Crystal & Space group & Theory & Remark & Largest spin moment on one atom [μB] \\
\hline
ReTiSeTe3 & #156 & GGA-PBEsol & doubtful & 0.057 \\